First-principles data

rMS-RPBEl gives the point defect P_{N} (next to 3 Ga and 1 In) in InGa3N3As [Cm] (on 1 of 12 sublattice sites) (remark: doubtful: it includes the strain energy of another functional's geometry) a ΔE_sub of -0.60 eV.

optB86b-vdW gives the (1 1 0) face of YbHg [Pm-3m] (15.6 Å thin film) (remark: 4f levels left out) a calculated band-gap energy of 0.00 eV.